## TiZrSnSe6 in R3, rhombohedral
r²SCAN+rVV10 results
volume: 25.0 Å³/atom

## Ba2SiS2Se2 in P2_1/m, monoclinic
DFT (LDA) results
remark: doubtful
average electron effective mass: 1.01 mₑ

## InGaNBi in P3m1, trigonal
PET-OMAD-S (machine-learned potential) results
minimum optical phonon frequency ω_min at the Γ point (imaginary modes negative): 18.46 cm⁻¹

## Sc2NbZn in P4/mmm, tetragonal, -1.2% (100) biaxial strain
TPSS results
DOS within ~0.2 eV of EF: 0.862 states/eV per atom
average electron speed at the Fermi level: 3.041 10⁵ m/s

## ordered Mg0.25Hg0.5Zn0.25Se0.25Te0.75 in Cm, monoclinic
DFT (LDA) results
theoretical band gap: 0.00 eV

## CaY3Pt4Mg2 in C2
DFT-r2SCAN results
formation energy: -1.06 eV per atom

## Mg2Sc6CO in Fm-3m, cubic
DFT-PBEsol results
bulk modulus: 88 GPa

## HfTa2 in P6/mmm
DFT-PBEsol results
DOS within ~0.2 eV of EF: 1.290 states/eV per atom
average electron speed at the Fermi level: 3.288 10⁵ m/s
Drude plasma energy ħω_p averaged over directions: 5.554 eV
Drude ħω_p (ab-plane component): 5.784 eV
Drude ħω_p (c-axis component): 5.063 eV
⟨ρλ⟩ (orientational average): 7.334 10⁻¹⁶ Ω m²

## VCr7 in Pm-3, cubic
SevenNet-0 (machine-learned potential) results
formation energy: -0.10 eV per atom

## InLuZn in P-62m, on the lattice of MgLuZn
DFT-r2SCAN results
DOS within ~0.2 eV of EF: 0.524 states/eV per atom

## RuNiGe2 in P4/mmm
DFT (LDA) results
DOS within ~0.2 eV of EF: 0.489 states/eV per atom
average electron speed at the Fermi level: 4.298 10⁵ m/s

## AuCuAl2Se4 in I-4, tetragonal, shear strain of +3.38% between the [100] and [001] directions
DFT-HSE06 results
average nearest-neighbor distance: 2.427 Å
min. Au–1NN distance: 2.570 Å
first-shell Au bond distance (max.): 2.663 Å